First-principles data

At the r2SCAN meta-GGA level, monoclinic Sn6Se4S in C2 shows an average volume per atom of 27 Å³/atom.
At the HSE06 hybrid DFT level, the (11-20) face of rhombohedral Ge2Si7C in R3m (5.6 Å slab) shows a DOS within ~0.2 eV of EF of 0.149 states/eV per atom.
According to mBEEF, silicon substituting for indium (Si_In) in hexagonal Mg2Ni3In3 in P6_3/mcm (1 in every 12 substituted) (remark: doubtful: it includes the strain energy of another functional's geometry) has a ΔE_sub of -0.2 eV.
According to r²SCAN0, phosphorus substituting for nitrogen (P_N) (next to 1 N) in monoclinic BaWN3 in C2/m (1 in every 18 substituted) has a theoretical widest gap in the density of states around EF of 2.872 eV and a theoretical energy gap between occupied and unoccupied states of 2.872 eV.
According to r2SCAN meta-GGA, Ta5S8 in C2/m has an average volume per atom of 19 Å³/atom.
According to DFT-LDA, the (10-10) face of D019 Ti3In in P6_3/mmc (10.1 Å slab) has a DOS within ~0.2 eV of EF of 1.521 states/eV per atom.
According to r²SCAN+rVV10, the (11-20) face of rhombohedral LiCrSe2 in R-3m (14.6 Å slab) has an electron affinity (EA) of 4.8 eV.
At the LDA+SOC level, fluorite-type PtSn2 shows a DOS within ~0.4 eV of EF of 0.400 states/eV per atom.
At the DFT (PBEsol) level, Cd3Hg2SeTe4 in Imm2 (remark: without LO-TO splitting) shows a highest optical phonon frequency at Γ of 167 cm-1.
According to optPBE-vdW, the (10-10) surface of MgScPd4Ga2 in R-3m (5.1 Å film) has a theoretical energy gap of 0.0 eV.
According to r2SCAN meta-GGA, a thin (0001)-oriented layer of HfTa2Nb2 (≈10-Å-thick layer with the outermost Ta substituted by V, indices in the ordered crystal's lattice basis) has a net spin moment of 0.4 μ_B/atom.
According to HSE06 hybrid DFT, orthorhombic BaSr3V2O8 in Amm2 has a highest spin magnetic moment among all atomic sites of 0.955 μ_B.
According to r2SCAN meta-GGA, monoclinic Ti2CoIrRh2 in P2/c has a DOS within ~0.4 eV of EF of 0.754 states/eV per atom.
At the r²SCAN+D3(BJ) level, a neutral tin monovacancy (V_Sn) (site 1 of 2) in orthorhombic Sn3SiO8 in Immm (36-atom simulation cell) shows a total spin moment per cell of 4 μ_B and a highest spin magnetic moment among all atomic sites of 0.600 μ_B.
According to N12, the (100) surface of RhAg2Zn5 in I4/mmm (9.8 Å film) (remark: doubtful: it includes the strain energy of another functional's geometry) has a surface energy of 1.2 J/m².
According to SG4, β1-Cu3Al in Fm-3m has a DOS within ~0.4 eV of EF of 0.274 states/eV per atom.